compound; theory; remark; result
dilute Bi in Rh (400 °C, −0.5 GPa); our DFT code (LDA); positive pressure is hydrostatic tension; "solute–vacancy binding energy 0.601 eV; solute relaxation volume (ΔV_rel) 8.45 Å^3; jump attempt frequency 2.29 THz; log base 10 of the solute diffusivity in square centimeters per second -25.44"
dilute Pb in Ir (675 °C, −0.5 GPa); DFT-PBEsol; positive pressure is hydrostatic tension; "solute–vacancy binding energy 0.809 eV; solute relaxation volume (ΔV_rel) 7.14 Å^3; jump attempt frequency 1.91 THz"
solute Ag in host Al (T = 265 °C); VASP (PBE); -; "solute–vacancy binding energy 0.0962 eV; jump attempt frequency 1.34 THz; log base 10 of the solute diffusivity in square centimeters per second -12.39"
dilute Tl in Ir (745 °C, −0.3 GPa); our DFT code (LDA); positive pressure is hydrostatic tension; "solute–vacancy binding energy 0.496 eV; solute relaxation volume (ΔV_rel) 5.88 Å^3; jump attempt frequency 2.12 THz; log base 10 of the solute diffusivity in square centimeters per second -21.05"